{"formula": "GaAlAsSb", "sg": "P3m1, #156", "xc": "PBEsol", "remark": "doubtful: the gap is so narrow that the bands may be inverted", "mean electron mass [electron masses]": 0.11}
{"formula": "ScAuS2", "sg": "P3m1, #156", "xc": "SOGGA", "remark": "doubtful", "mean electron mass [electron masses]": 0.26}
{"formula": "SrCrO4", "sg": "I41/amd", "xc": "mBEEF", "mean electron mass [electron masses]": 1.59}
{"formula": "Pb3SnTi2O9", "sg": "P4mm", "xc": "PBEsol", "remark": "doubtful: it relaxed to a cell whose proportions differ from the given one's by over 8%", "mean electron mass [electron masses]": 0.79}
{"formula": "Mg4HgS5", "sg": "R3m, #160", "xc": "mTASK", "mean electron mass [electron masses]": 0.39}
{"formula": "AlNbO4", "sg": "P2/c, #13", "xc": "BLYP", "mean electron mass [electron masses]": 1.51}
{"formula": "RbKCa2As2", "sg": "P4mm, #99", "xc": "r2SCAN", "mean electron mass [electron masses]": 0.26}
{"formula": "ZnHg3TeSe3", "sg": "Cm, #8", "xc": "TASK", "mean electron mass [electron masses]": 0.04}
{"formula": "Be3Zn2O5", "sg": "R3m, #160", "xc": "r2SCAN", "mean electron mass [electron masses]": 0.57}
{"formula": "Cs2K2OCl2", "sg": "I4/mmm, #139", "xc": "vdW-DF-C09", "mean electron mass [electron masses]": 0.40}
{"formula": "Al3PAsSb", "sg": "P3m1", "xc": "TASK", "mean electron mass [electron masses]": 0.35}
{"formula": "ScSi2TaO8", "sg": "I-4", "xc": "PBEsol", "remark": "doubtful", "mean electron mass [electron masses]": 5.29}
{"formula": "FrAu3S2", "sg": "P-3m1, #164", "xc": "r²SCAN+SOC", "mean electron mass [electron masses]": 0.36}
{"formula": "SrPbSn2O6", "sg": "Imm2, #44", "xc": "PBEsol", "mean electron mass [electron masses]": 0.59}
{"formula": "ZnHfO3", "sg": "R3c, #161", "xc": "TASK", "mean electron mass [electron masses]": 0.46}
{"formula": "SrPdH2", "sg": "R-3m, #166", "xc": "BEEF-vdW", "mean electron mass [electron masses]": 0.28}